When Ruddlesden-Popper Al2Gd2O7Sr is calculated with HSE06, the calculated widest gap near the Fermi level is 5.153 eV, the calculated gap between filled and empty levels is 5.153 eV and the largest spin moment on one atom is 6.926 μB.
We ran LDA on the (10-10) surface of Y-Co compound Y3Co2 (space group P-3m1) (11.9 Å film) and found that its work function is 3.50 eV.
We ran r2SCAN on the point defect Zn_Mg in Mg-Sc-Ir-Pt compound MgScIrPt (space group P4mm) (1 in 8) and found that its density of states within about 0.4 eV of the Fermi level is 0.238 states/eV per atom.
When Ca2GeO4 (space group Fddd) is calculated with HSE06, the calculated widest gap near the Fermi level is 5.407 eV and the calculated gap between filled and empty levels is 5.407 eV.
We ran PET-OMAD-S (machine-learned potential) on the barium strontium germanide BaSrGe3 (space group Cmcm) (remark: without LO-TO splitting) and found that its highest zone-center phonon is 234 cm⁻¹.
We ran r2SCAN on the (110) surface of yttrium aluminum nitride Y3AlN (space group Cmcm) (6.8 Å film) and found that its calculated band gap is 0.00 eV.
When the (010) surface of Co-Pt-Ni compound Co4Pt3Ni (space group Immm) (9.3 Å film) is calculated with HSE06 (remark: doubtful: it includes the strain energy of another functional's geometry), the surface energy is 1.68 J/m².
When the point defect Mg_Ti in HfGa2-type Al2Ti (25% Mg) is calculated with PBEsol, the density of states within about 0.4 eV of the Fermi level is 0.436 states/eV per atom.
When Si7Ge (space group Cm) is calculated with r2SCAN, the mean distance from Si to its 4 nearest neighbours is 2.363 Å and the mean distance from Ge to its 4 nearest neighbours is 2.388 Å.
We ran PBEsol on the (100) surface of copper hafnium sulfide Cu2HfS3 (space group P2_1/m) (12.1 Å film) and found that its calculated band gap is 0.43 eV.
We ran r2SCAN+rVV10 on the point defect Al_Ga (site 2 of 7) in ordered In0.125Ga0.875N (space group Pm) (1 in 14) and found that its calculated widest gap near the Fermi level is 1.808 eV and its calculated gap between filled and empty levels is 1.808 eV.
We ran HISS on the neutral point defect C_i in Sc-Cu-Zn compound ScCu2Zn10 (space group P-1) (26-atom cell) and found that its density of states within about 0.4 eV of the Fermi level is 0.232 states/eV per atom.
We ran AM05 on the (100) surface of strontium magnesium zinc germanide SrMgZnGe2 (space group I-4m2) (8.8 Å film) and found that its density of states within about 0.2 eV of the Fermi level is 0.285 states/eV per atom.
We ran HSE06 on a (110) slab of Y-Mn-Au compound YMnAu4 (about 8 Å thick, with Cu for the outermost Au) and found that its largest spin moment on one atom is 4.522 μB.
When the Mg-Rh-Pd-In compound Mg3Rh2PdIn3 (space group P-62m) is calculated with r2SCAN, the density of states within about 0.4 eV of the Fermi level is 0.421 states/eV per atom.
We ran r2SCAN on the (010) surface of Mg2ScSn3 (space group Cmmm) (14.3 Å film) and found that its work function is 3.79 eV.